Computed values

r²SCAN+rVV10 run on Be4 Hf10 Hg1 Si8 Ta2 Te4 (space group C2/m) finished: shear modulus G = 44 GPa, elastic modulus (E) = 102 GPa
DFT (r2SCAN) run on As1 Ir2 Si1 Sr1 (space group P4/mmm) finished: shear modulus G = 52 GPa, elastic modulus (E) = 132 GPa
DFT (r2SCAN) run on Zr5Ir3Au7 (space group Cm) finished: shear modulus G = 63 GPa, elastic modulus (E) = 168 GPa
DFT (r2SCAN) run on I7 Rb3 Tl4 (space group R3) finished: shear modulus G = 6 GPa, elastic modulus (E) = 15 GPa
DFT (r2SCAN) run on Au1 Mg1 Na1 O4 Sn1 (space group P2₁/c) finished: shear modulus G = 55 GPa, elastic modulus (E) = 142 GPa
DFT (r2SCAN) run on B1 K1 O2 Zr2 (space group P3̄m1) finished: shear modulus G = 70 GPa, elastic modulus (E) = 177 GPa
DFT (r2SCAN) run on Cs1 F8 Ga4 H3 O4 (space group P1) finished: shear modulus G = 55 GPa, elastic modulus (E) = 137 GPa
DFT (r2SCAN) run on delafossite CuCoO₂ (space group R3̄m) finished: shear modulus G = 77.8 GPa, elastic modulus (E) = 207 GPa
DFT (r2SCAN) run on BaCaO2 (space group R-3m) finished: shear modulus G = 49 GPa, elastic modulus (E) = 125 GPa
DFT (r2SCAN) run on Ni3SnAs (space group Pnma) finished: shear modulus G = 47 GPa, elastic modulus (E) = 128 GPa
DFT (r2SCAN) run on Al3 O6 Rh1 (space group R3) finished: shear modulus G = 138 GPa, elastic modulus (E) = 349 GPa
r²SCAN+D4 run on Bi2 Ga1 H5 Li2 O10 (space group P1) finished: shear modulus G = 28 GPa, elastic modulus (E) = 74 GPa